Simulation summary

| formula | space group | case | functional | remark | substitution energy [eV] |
|---|---|---|---|---|---|
| ZnK4AsP | R3m, rhombohedral | substitutional rubidium on the potassium site (next to 3 As, 6 K and 1 P), 1 in 16 | optB88-vdW | doubtful: it includes the strain energy of another functional's geometry | 0.0 |
| Ga8Te5S3 | P3m1 | Se substituting for S (site 2 of 3), 1 in 9 | rVV10 | - | 0.2 |
| Ge5 Ni2 Pt3 Ti5 | C2 | phosphorus incorporated on the germanium sublattice (P_{Ge}) (site 1 of 3), 1 out of 10 | r²SCAN+SOC | doubtful: it includes the strain energy of another functional's geometry | 0.1 |
| Ba6Ga2O | P21/c | Cs substituting for Ba (site 1 of 3), 1 in 24 | DFT-r2SCAN | - | 0.9 |